Simulation summary

We ran r²SCAN on the (100) facet of ZrMn2B2 (I4/mmm) (t_film = 8.4 Å) and found that its calculated band gap is 0.00 eV.